Calculated properties

We ran r2SCAN on GaLiSTe (space group I2₁2₁2₁) and found that its electron effective mass m* is 0.34 m0.
We ran HSE06 on HfK₂F₄Br₂ (space group C2/m) and found that its electron effective mass m* is 0.51 m0.
We ran vdW-DF-C09 on BiBa₄Cl₅ (space group Immm) (remark: doubtful) and found that its electron effective mass m* is 0.38 m0.
We ran PBEsol on Zn₅MgSSe₅ (space group Cm) and found that its electron effective mass m* is 0.10 m0.
When MgPb5ZnTe7 (space group R3m) is calculated with r2SCAN+rVV10, the electron effective mass m* is 0.57 m0.
We ran AK13 on Cs₂Ca₂SbBi (space group P4mm) (remark: doubtful) and found that its electron effective mass m* is 2.17 m0.
When ZnNa₂SiSe₄ (space group I4̄) is calculated with LDA, the electron effective mass m* is 0.20 m0.
When Al₅PAs₃Sb (space group R3m) is calculated with r2SCAN, the electron effective mass m* is 0.34 m0.
We ran r2SCAN on MgPb₄Se₅ (space group R3̄m) and found that its electron effective mass m* is 0.24 m0.
When PbZrO₄ (space group I4₁/a) is calculated with r2SCAN, the electron effective mass m* is 0.41 m0.
We ran PBEsol on ZnAg₂SiS₂TeSe (space group P1) and found that its electron effective mass m* is 0.13 m0.
When Sr2Cu2MgO2S2 (space group I4/mmm) is calculated with r2SCAN, the electron effective mass m* is 0.28 m0.
We ran LDA on NbBiCa₂O₆ (space group C2/m) and found that its electron effective mass m* is 0.45 m0.
When CuYOS (space group P4/nmm) is calculated with LDA (VWN), the electron effective mass m* is 0.31 m0.
We ran TASK on Al₆SbAs₅ (space group Cm) (remark: doubtful) and found that its electron effective mass m* is 0.21 m0.
We ran mBEEF on SrCaAsBr (space group R3m) and found that its electron effective mass m* is 0.51 m0.
We ran LDA on SrBaTe₂ (space group R3m) and found that its electron effective mass m* is 0.49 m0.
When BiScSr₂O₆ (space group I4/m) is calculated with TASK, the electron effective mass m* is 0.52 m0.
We ran LDA on Al5PSb4 (space group R3m) and found that its electron effective mass m* is 0.15 m0.
We ran rMGGAC on MgCdAt4 (space group I41/a) and found that its electron effective mass m* is 0.26 m0.
We ran WC on AlGa₂ScN₄ (space group Cmmm) and found that its electron effective mass m* is 0.21 m0.
We ran r2SCAN+D3(BJ)-ATM on AlNaP₂SeS₅ (space group P1) and found that its electron effective mass m* is 0.56 m0.
We ran AM05 on rubidium tetrachloropalladate(II) (Rb₂PdCl₄) (space group P4/mmm) (remark: doubtful) and found that its electron effective mass m* is 1.71 m0.
We ran HSE06 on MgRb₂O₂ (space group Ibam) and found that its electron effective mass m* is 0.35 m0.